{"formula": "beta-lithium orthotantalate", "case": "substitutional germanium impurity at the tantalum site, 1 in 4", "xc": "DFT (r2SCAN)", "substitution energy [eV]": 7.10}